Computed values

TM gives orthorhombic HfScPdAu3 intermetallic in Imm2 a DOS near E_F (about ±0.4 eV) of 0.340 states/eV per atom. HISS predicts that InGaSbAs in P4/nmm (remark: doubtful) has a DOS near E_F (about ±0.4 eV) of 0.329 states/eV per atom. PBEsol+SOC gives TiRhIr2Al8 in P4/mmm a DOS near E_F (about ±0.4 eV) of 0.497 states/eV per atom. mBEEF gives CaBe3 in P63/mmc a DOS near E_F (about ±0.4 eV) of 0.392 states/eV per atom. SCAN predicts that tetragonal Pt8NiAu intermetallic in P4/m has a DOS near E_F (about ±0.4 eV) of 0.957 states/eV per atom, a spin polarization P close to the Fermi level of -4.17 % and a largest on-site spin moment of 1.314 μB. DFT (r2SCAN) gives tetragonal calcium manganese tin germanide (Ca4Mn4Sn3Ge) in I4mm (remark: not the ground state) a DOS near E_F (about ±0.4 eV) of 0.425 states/eV per atom, a spin polarization P close to the Fermi level of -18.81 % and a largest on-site spin moment of 4.235 μB. hybrid DFT (HSE06) predicts that hexagonal molybdenum ruthenium aluminum carbide (Mo6RuAlC4) in P-6m2 (constrained to the Ti6RuAlC4 lattice) has a DOS near E_F (about ±0.4 eV) of 0.526 states/eV per atom. DFT (r2SCAN) gives tetragonal barium strontium nickel silicide (BaSr3Ni4Si4) in I4mm (pressurized to 2 GPa) a DOS near E_F (about ±0.4 eV) of 0.634 states/eV per atom. PBEsol+SOC gives tetragonal FeCo3Al2 intermetallic in P4/mmm a DOS near E_F (about ±0.4 eV) of 0.517 states/eV per atom, a largest on-site spin moment of 2.785 μB and a max. abs. orbital moment on a single atom of 0.052 μB. DFT (r2SCAN) predicts that tetragonal Ga2SbBi in I-42d has a DOS near E_F (about ±0.4 eV) of 0.042 states/eV per atom. r2SCAN+SOC gives Cu2HgPbTe4 in I-42m a DOS near E_F (about ±0.4 eV) of 0.309 states/eV per atom. DFT (r2SCAN) predicts that tetragonal Sc2Au3Cu intermetallic in P4mm has a DOS near E_F (about ±0.4 eV) of 0.330 states/eV per atom and a highest phonon frequency at q = 0 for the cell used in the calculation of 252.3 cm^-1. rVV10 predicts that monoclinic niobium tungsten sulfide (NbWS4) in P2/m has a DOS near E_F (about ±0.4 eV) of 0.496 states/eV per atom and a highest phonon frequency at q = 0 for the cell used in the calculation of 385.7 cm^-1. hybrid DFT (HSE06) gives tetragonal ScMo5 intermetallic in P4/mmm a DOS near E_F (about ±0.4 eV) of 0.647 states/eV per atom. DFT (r2SCAN) gives GeAs2 in Pa-3 (on the lattice of SiAs2) a DOS near E_F (about ±0.4 eV) of 0.246 states/eV per atom. TPSS predicts that cubic ruthenium nickel silicide (RuNi3Si8) in Pm-3m (+2.4% (001) biaxial strain) has a DOS near E_F (about ±0.4 eV) of 0.247 states/eV per atom. AM05 gives MnCoNi3 in Cm a DOS near E_F (about ±0.4 eV) of 1.523 states/eV per atom, a spin polarization P close to the Fermi level of -27.40 % and a largest on-site spin moment of 2.084 μB. DFT (r2SCAN) gives cubic yttrium gallium nitride (Y3GaN) in Pm-3m a DOS near E_F (about ±0.4 eV) of 0.372 states/eV per atom. r2SCAN+SOC gives Zn7STe6 in R-3m (remark: doubtful) a DOS near E_F (about ±0.4 eV) of 0.315 states/eV per atom. r2SCAN+SOC predicts that tetragonal ordered Ta0.2Nb0.8 in I4/m has a DOS near E_F (about ±0.4 eV) of 1.358 states/eV per atom. optPBE-vdW predicts that orthorhombic MoCu2 intermetallic in Cmcm (constrained to the TiCu2 lattice) has a DOS near E_F (about ±0.4 eV) of 0.867 states/eV per atom. DFT (r2SCAN) predicts that orthorhombic HfAgZn2 intermetallic in Immm has a DOS near E_F (about ±0.4 eV) of 0.379 states/eV per atom. DFT (r2SCAN) gives MnVCo6Al4 in I4/mmm (remark: doubtful) a DOS near E_F (about ±0.4 eV) of 0.391 states/eV per atom, a spin polarization P close to the Fermi level of 51.83 %, a highest phonon frequency at q = 0 for the cell used in the calculation of 399.8 cm^-1, a largest on-site spin moment of 3.248 μB and a ΔE_mix vs. P4/mmm MnCo3Al2 and P4/mmm VCo3Al2 of -23.78 meV atom⁻¹. DFT (LDA) predicts that tetragonal ordered TiGe0.25Si1.75 in P4mm (constrained to the W4GeSi7 lattice) has a DOS near E_F (about ±0.4 eV) of 0.888 states/eV per atom.